PBE+D3 run on bayerite H3AlO3 (space group P21/c), -3% biaxial strain in the (100) plane finished: computed band gap = 5.87 eV
HSE06 run on ordered Sc0.8Al0.1Ga0.1N (space group R-3m) finished: computed band gap = 1.10 eV